Simulation summary

Within PBEsol+U, MgCuZn2O4 (space group I-42m, #121) is found to have a net magnetization of 0.12 μB/atom. GaMnSn (space group I4/mmm) (AFM, alternating (110) planes) was studied in optB86b-vdW, where its net magnetization equals 0.00 μB/atom. rhenium hexachloride (space group P-31m) ((0001)-plane biaxial strain: -2%) was studied in PBEsol+SOC, where its net magnetization equals 0.08 μB/atom. Within DFT (LDA), As<sub>2</sub>Fe<sub>2</sub>O<sub>7</sub> (space group P2<sub>1</sub>/c) is found to have a net magnetization of 0.73 μB/atom. Within DFT-PBEsol, AgEuFTe (space group P4/nmm) (+3% [110] uniaxial strain, lateral dimensions fixed) is found to have a net magnetization of 1.75 μB/atom. CoNi (space group R-3m) (at 9 GPa) was studied in BLYP+SOC, where its net magnetization equals 1.09 μB/atom. When Co0.5Ni0.5 (alloy, fcc, Fm-3m) at ambient pressure is measured, the saturation moment per atom is 1.173 μB (298 K). Within HSE12, Fe<sub>3</sub>MnNiPt (space group Pmm2) (pressurized to 5 GPa) is found to have a net magnetization of 2.36 μB/atom. Co<sub>2</sub>PdPt<sub>4</sub> (space group I4mm) was studied in DFT-HSE06, where its net magnetization equals 0.88 μB/atom. Co<sub>2</sub>O<sub>8</sub>Ti<sub>3</sub> (space group C2/m) was studied in DFT-r2SCAN, where its net magnetization equals 0.46 μB/atom. Within OFR2, murchisite (Cr5S6) (space group P-31c) (remark: not the ground state) is found to have a net magnetization of 1.59 μB/atom. Experiment gives it a saturation moment per atom of 0.05 μB (ordered NiAs type, maximum value, in ferrimagnetic state above 158 K). F<sub>6</sub>GeK<sub>2</sub>Mn (space group R-3) ((0001)-plane biaxial strain: +2%) was studied in DFT-HSE06, where its net magnetization equals 0.50 μB/atom. Within WC, CrCu<sub>2</sub> (space group I4/mmm) (using the CrAu<sub>2</sub> cell parameters) is found to have a net magnetization of 0.00 μB/atom. Within rVV10, Cu<sub>2</sub>In<sub>3</sub>Ti<sub>3</sub> (space group P-62m) ((0001)-plane biaxial strain: -0.8%) is found to have a net magnetization of 0.07 μB/atom. CCrN<sub>5</sub>NbW<sub>4</sub> (space group Pm) was studied in r²SCAN+rVV10, where its net magnetization equals 0.21 μB/atom. CoFe<sub>8</sub>Pt<sub>3</sub> (space group P2/m) was studied in HSEsol, where its net magnetization equals 2.37 μB/atom. C<sub>16</sub>H<sub>28</sub>CuN<sub>2</sub>O<sub>2</sub> (space group C2/c) ((100)-plane biaxial strain: -0.75%) was studied in vdW-DF-cx, where its net magnetization equals 0.02 μB/atom. Within DFT-r2SCAN, CoGdPbSi<sub>2</sub> (space group Aem2) (pressurized to 5 GPa) is found to have a net magnetization of 1.39 μB/atom. Ca<sub>2</sub>MnN<sub>3</sub> (space group P-1) was studied in DFT-r2SCAN, where its net magnetization equals 0.00 μB/atom. PuS (space group Pm-3m) was studied in vdW-DF-cx+SOC, where its net magnetization equals 2.69 μB/atom. CoGeRe (space group P-62m) (using the MnCoGe cell parameters) was studied in DFT-r2SCAN (remark: doubtful: it relaxed to a cell whose proportions differ from the given one's by over 8%), where its net magnetization equals 0.58 μB/atom. Within DFT-r2SCAN, Ti2CrIr2NiAl2 (space group P-4m2) (remark: doubtful) is found to have a net magnetization of 0.12 μB/atom. Within DFT-PBEsol, Fe<sub>2</sub>Pt<sub>7</sub> (space group Fmmm) is found to have a net magnetization of 0.91 μB/atom. Within DFT-PBEsol, Co<sub>2</sub>Ge<sub>2</sub>PdPt (space group Amm2) is found to have a net magnetization of 0.00 μB/atom. Within DFT-PBEsol, P<sub>4</sub>Tb<sub>3</sub>Zr (space group Cmmm) is found to have a net magnetization of 2.21 μB/atom. Co5Ni3Pt2 (space group Amm2) (+2.25% shear strain between [010] and [001]) was studied in DFT-r2SCAN, where its net magnetization equals 1.27 μB/atom. Within rVV10, C<sub>8</sub>H<sub>24</sub>N<sub>6</sub>NiO<sub>4</sub> (space group P-1) is found to have a net magnetization of 0.05 μB/atom. Na2CoNiO4 (space group C2/m, #12) was studied in DFT-PBEsol, where its net magnetization equals 0.12 μB/atom. NbV2S2Se4 (space group P3m1) (spins ferromagnetic) was studied in r²SCAN+D3(BJ) (remark: doubtful), where its net magnetization equals 0.31 μB/atom. Within DFT-PBEsol, FeMn<sub>2</sub>Sn<sub>3</sub> (space group Cmmm) is found to have a net magnetization of 0.97 μB/atom. CaMnSb2 (space group P4/nmm) (+1.5% biaxial strain in the (001) plane) was studied in DFT-HSE06, where its net magnetization equals 0.00 μB/atom. Within HSEsol, Co<sub>2</sub>NiSn (space group P4/mmm) (using the Co<sub>2</sub>NiGa cell parameters) is found to have a net magnetization of 0.85 μB/atom. Within DFT-PBEsol, Fe<sub>2</sub>Ni<sub>5</sub>Pt (space group Cmmm) is found to have a net magnetization of 1.11 μB/atom.